H₂ on an amorphous SiO₂ film surface with [OH] = 4.1 nm⁻², intact molecule, surface coverage 0.69 nm^-2 by rev-vdW-DF2//r2SCAN+rVV10 (remark: the same calculation in r2SCAN+rVV10 missed its lab check; one small patch, and a learned potential made the glass; the surface is metastable, as it has a lower form) → Ead (negative values indicate attraction to the surface) -0.12 eV
HNMe2 adsorbed on Si(110), with one H on each top Si atom, coverage 0.80 per nm², intact by r2SCAN+rVV10 (remark: not checked against measurements) → Ead (negative values indicate attraction to the surface) -0.33 eV